First-principles data

Compound  Case  Functional  Remark  Harmonic vibrational wavenumber [cm⁻¹]
bixbyite Y<sub>2</sub>O<sub>3</sub>  defect pair of an aluminum dopant on an yttrium site and a hafnium dopant on an yttrium site, charge +1, C1 symmetry, local vibrational mode: the highest of 2 found about its light atoms, mainly a stretch of O-Al  RPBE at r2SCAN's lattice  its lab check passed, but had no case like this; the structure may be metastable in r2SCAN  654